Simulation summary

compound  symmetry  theory  density of states within about 0.2 eV of the Fermi level [states/eV per atom]
Ti$_6$PtSn intermetallic  Pm$\bar{3}$  rSCAN  1.008